At the DFT-r2SCAN level, orthorhombic AgNa₂Cl₃ [No. 71] (under biaxial strain of -1% in the (001) plane) shows a lowest optical phonon frequency at Γ (imaginary shown as negative) of 64.12 cm^-1.